DFT results

We ran r²SCAN on KAsO₃ [I4₁32] and found that its density is 4.41 g/cm³, its energy above competing phases is 142 meV/atom and its cohesive energy is 3.98 eV/atom. We ran HSE06 on Rb₂ThUO₆ [Fm3̄m] and found that its theoretical least direct gap is 3.81 eV. When Mn5Fe2S8 [I-4m2] is calculated with r2SCAN+rVV10, the net moment is 0.33 μB per atom. We ran r²SCAN on Yb₇Pb₃O₂ [I4/mmm] and found that its volume is 24.3 Å³ per atom. When NaLiFe2O4 [P4122] is calculated with r2SCAN+U, the energy of formation is -1.83 eV per atom. We ran PBE on Ta₃Nb₂B₆ [Amm2] and found that its density is 11.09 g/cm³, its energy above competing phases is 0 meV/atom, its cohesive energy is 7.70 eV/atom and its states at Fermi level is 0.26 per eV per atom. When scheelite-type LaAsO₄ is calculated with r²SCAN, the bulk modulus is 137 GPa. We ran PBE on FeRh₃ [Pm3̄m] and found that its net moment is 0.00 μB per atom. When La₃Ir₉Pb₂B₄ [C2/m] (no spin) is calculated with r²SCAN, the shear modulus is 43 GPa and the Young's modulus is 119 GPa. When BaS₂ [C2/c] is calculated with r²SCAN, the energy given off on taking up O2 is 4.90 eV per molecule and the mass that the first step takes up as O2 is 15.9 %. We ran PBE on MnFe₂P [I4̄] and found that its largest atomic moment is 2.28 μB, its magnetisation is 1.40 T, its size of the spin polarisation at Fermi level is 24 % and its lead of parallel spins over the best other order is 18 meV per magnetic atom. When UAsS [P4/nmm] is calculated with r²SCAN, the density is 8.91 g/cm³, the energy above competing phases is -124 meV/atom, the cohesive energy is 5.25 eV/atom and the states at Fermi level is 0.53 per eV per atom. Measurements on it find a density of 9.326 g/cm³ (PbFCl type, X-ray diffraction). When BaSrDyNbO6 [F-43m] is calculated with HSE06, the energy of formation is -3.17 eV per atom. We ran r2SCAN+rVV10 on Eu4Sb2O [I4/mmm] and found that its theoretical band gap is 0.00 eV. We ran r2SCAN+rVV10 on RbAg5S3 [P4/nbm] and found that its net moment is 0.00 μB per atom. When Li₃MnC [P3m1] is calculated with r²SCAN, the density is 1.92 g/cm³, the cohesive energy is 3.05 eV/atom and the states at Fermi level is 0.407 per eV per atom.